DFT results

G0W0@r²SCAN, before the exciton predicts that two-layer pseudowollastonite (CaSiO3) has a calculated band gap by G0W0, before the exciton of 7.94 eV.

G0W0@r²SCAN, before the exciton gives LuInN2 (space group R-3m, no. 166) a calculated band gap by G0W0, before the exciton of 2.44 eV.